compound, case, method, remark, segregation energy relative to a substitutional site in bulk Mo (negative = favorable segregation) [eV]
Ni at the Σ11 (113)[1-10] symmetric tilt grain boundary in bcc Mo, "substituting on the most compressed Mo site, one solute atom per 0.99 nm²", r2SCAN, this method missed its lab check, -1.53